atomic Si adsorbed on Si-terminated tetragonal MoSi2(112) precovered with 4.8 Si per nm² (1.24 nm² cell) was studied in rev-vdW-DF2 (remark: an adsorbed state may be short-lived), where its minimum Si-Si bond length between adsorbate and surface equals 2.40 Å and its shortest Si-Mo distance (adsorbate Si, surface Mo) equals 2.90 Å.

Within rev-vdW-DF2, SiH2Br adsorbed on the silicon-terminated (021) face of the C49 polymorph of TiSi2 (a axis shortest, b axis longest) is found to have a minimum Si-Si bond length between adsorbate and surface of 2.30 Å, a shortest Si-Ti distance (adsorbate Si, surface Ti) of 2.88 Å, a shortest H-Ti distance (adsorbate H, surface Ti) of 1.97 Å, a maximum Si-H bond length within the adsorbate of 1.56 Å and a Si–Br bond length in the adsorbate of 2.24 Å.